{"formula": "diamond cubic elemental silicon", "xc": "DFT-HSE06", "zone-center transverse-optic mode frequency ωTO [cm-1]": 528, "Γ-point LO phonon wavenumber [cm-1]": 528, "measured": "zone-centre TO phonon = 517 cm⁻¹ (diamond, 298 K), zone-centre LO phonon = 520.2 cm⁻¹ (diamond, Raman)"}
{"formula": "Lu2O3", "sg": "Ia-3", "xc": "PET-OMat, Reuss's bound at 300 K, on a structure that the potential relaxed and DFT didn't", "incompressibility [GPa]": 149, "measured": "bulk modulus = 139.74 GPa (Mn2O3 type, polycrystal, 293 K, adiabatic, 96% dense, resonance)"}
{"formula": "CoP", "sg": "Pnma", "xc": "LAK", "E_form [eV/atom]": -0.24, "measured": "formation enthalpy = -146 kJ/mol (298 K)"}
{"formula": "green phase BaCuO5Tm2", "xc": "DFT-PBEsol", "E_form [eV/atom]": -2.85}
{"formula": "BiMg2VO6", "sg": "Pnma", "xc": "HSEsol", "average volume per atom [Å³ per atom]": 12.9}
{"formula": "γ-copper monobromide", "sg": "No. 216", "xc": "B3LYP", "top Γ-point phonon frequency ν_max with the long-range dipole-dipole (LO-TO) correction [cm-1]": 147, "Γ-point LO phonon wavenumber [cm-1]": 147, "measured": "zone-centre LO phonon = 165 cm⁻¹ (zincblende)"}
{"formula": "inverse spinel magnesium thioindate", "sg": "No. 74", "xc": "DFT-r2SCAN", "length of lattice vector a [Å]": 7.662, "b [Å]": 7.579, "length of lattice vector c [Å]": 10.729}
{"formula": "K2PdSe10", "sg": "Pbam", "xc": "DFT-PBEsol", "E_form [eV/atom]": -0.38}